Calculated properties

- WHfMo2S8 (space group P-6m2): GFN1-xTB (tight binding) (remark: doubtful: it relaxed to a cell whose proportions differ from the given one's by over 8%; without LO-TO splitting) highest zone-center phonon 417 cm⁻¹
- AgInPCl (space group P3m1, #156), +4.5% equibiaxial strain in (10-10): DFT (PBEsol) energy relative to the unstrained cell 22.91 meV/atom, mean in-plane stress, positive in tension 3.070 GPa